| Crystal | System | Method | Remark | Result |
|---|---|---|---|---|
| polar o-phase (Pca21) HfO2 (001) film with 6 layers of metal ions and vacuum on both sides | c-axis polarization, per 26 Å² cell: 1 extra OH⁻ on the positive side, 1 extra H⁺ on the negative side | LDA on r2SCAN+rVV10 geometries | not checked against measurements | surface energy per unit area (mean of both faces, relative to the crystal and free H2O at 0 K) 1.37 J/m²; energy with respect to the bulk monoclinic (P21/c) phase and isolated H2O at 0 K 421.1 meV per cation; bulk energy difference ΔE, parent phase minus monoclinic (P21/c) phase 48.6 meV per cation |
| the reaction Rh(EtCp)(cod)* → Rh(cod)* + (EtCp)* on Rh(111) | cod: 1,5-cyclooctadiene | optB88-vdW//rev-vdW-DF2 | the same calculation in rev-vdW-DF2 missed its lab check; the path may rise further; only an estimate, as no saddle converged | reaction barrier measured from the adsorbed reactant 0.70 eV; Ea,app (from the gas-phase reactant) -0.93 eV |
| reactant complex of the gas-phase ligand exchange Al(CH3)2Cl + Al(CH3)2Cl → Al(CH3)Cl2 + Al(CH3)3 | singlet state | ωB97X-D3(BJ) | - | entropy relative to the separated reactants at 298 K and 1 bar -192.2 J/(mol K); length of the additional Cl-Al bond between the two reactants 2.30 Å; Mayer bond index of the additional Cl–Al bond joining the two reactants 0.62; Σq_Hirshfeld (atoms of reactant 1) 0.00 e |
| 3.12 cat.% La + 3.12 cat.% Gd co-doped tetragonal ZrO2 (P42/nmc) with compensating O vacancies on 1.56% of O sites | zero stress, one Zr30LaGdO63 special quasirandom structure (SQS) | LDA | the same calculation in r2SCAN+rVV10 missed its lab check | ΔE vs. Pca2_1 -16.4 meV per formula unit |